Simulation summary

Task: estimate the DFT (r2SCAN) result for Cd2CaSSe2 (Imm2).
Answer: volume 30 Å³/atom

Task: estimate the DFT (PBEsol) result for Cd4As3P5 (P1).
Answer: volume 24 Å³/atom

Task: estimate the MACE-MPA-0 (machine-learned potential) result for AlRuSc2O6 (R-3).
Answer: lowest optical phonon at the zone centre (negative if imaginary) 185.8 cm⁻¹

Q: What does DFT (PBEsol) give for titanite-type CaSi2O5?
A: The elastic Debye temperature is 678.5 K.

Task: estimate the PET-OMAD-S (machine-learned potential) result for Au2In4Bi (I4mm).
Answer: formation energy -0.1 eV/atom

Task: estimate the HSE06+D3(BJ) result for C22H18O2 (P-1) (at 1 GPa).
Answer: computed band gap 3.0 eV

Q: What does DFT (r2SCAN) give for Sn2CuPd3Sb6 (R-3)?
A: The density is 8.088 g/cm³, the mean distance to the nearest neighbour is 2.689 Å, the lattice constant a is 9.242 Å, the lattice constant c is 11.25 Å and the mean distance from the Cu site to its 6 nearest neighbours is 2.685 Å.

Task: estimate the DFT (PBEsol) result for Al2Ni3Cr (Cmmm) (spins 120° spiral) (remark: doubtful).
Answer: energy relative to the parallel start 98.70 meV per Cr atom